PBEsol on rescaled r²SCAN geometries predicts that a free-standing [101̄0] NW (diameter 0.44 nm) of MoP (No. 187) (wire stoichiometry Mo₃P₃, 6 atoms in the 1D unit cell) (remark: this method missed its lab check on elements' work functions; partly reconstructed from the ideal cut) has a work function Φ of 4.50 eV.

rev-vdW-DF2 predicts that Mo(110) slab with an AlF adsorbate layer (1.12 nm² surface supercell) has an electron work function at a surface coverage of 14.3 nm⁻² of 5.15 eV and an average Bader charge per adsorbate at a coverage of 14.3 nm⁻² of 0.45 e.

PBEsol on rescaled r²SCAN geometries gives a free-standing [100] NW (diameter 1.27 nm) of W (No. 229) (25 atoms per period) (remark: this method missed its lab check on elements' work functions) a work function Φ of 4.29 eV.

r²SCAN+rVV10 gives epitaxial Re strained to the in-plane lattice of W(100) (2-monolayer film) (remark: the slab's magnetism may be an artefact) a Φ of 4.43 eV, a shortest bond from the contact layer to a substrate W atom of 2.78 Å, a Bader partial charge per atom in the first layer of -0.10 e, a surface-layer spin moment per atom, magnitude, from Hirshfeld analysis of 0.00 μB and a d-band center (εd) of the topmost layer relative to EF of -0.98 eV.

DFT-r2SCAN gives a free-standing 1.7 nm thick (001) film of TiSi2 (Fddd) (with a the shortest axis and c the longest, 8 atomic layers) (remark: this method missed its lab check on elements' work functions) a work function Φ of 3.55 eV.

rev-vdW-DF2 gives a layer of adsorbed CH₃C on N-terminated ε-TaN(101̄1) (1.12 nm² surface supercell) (remark: the surface itself rearranges) an electron work function at a surface coverage of 10.7 nm⁻² of 2.90 eV and an average Bader charge per adsorbate at a coverage of 10.7 nm⁻² of -0.29 e.

r²SCAN+rVV10 gives epitaxial Ni strained to the in-plane lattice of Rh(110) (3-monolayer film) (remark: the slab's magnetism may be an artefact; two layers have merged into one denser, buckled layer) a Φ of 4.65 eV, a shortest bond from the contact layer to a substrate Rh atom of 2.47 Å, a Bader partial charge per atom in the first layer of 0.10 e, a surface-layer spin moment per atom, magnitude, from Hirshfeld analysis of 0.98 μB and a d-band center (εd) of the topmost layer relative to EF of -1.91 eV.

DFT-r2SCAN predicts that a freestanding 1.98 nm thick membrane with (110) surface orientation, made of CuAl₂ (No. 140) (19-atomic-layer slab, Al-terminated on both sides, unrelaxed spacing of 0.77 Å to the subsurface Cu layer) (remark: this method missed its lab check on elements' work functions) has a work function Φ of 4.40 eV.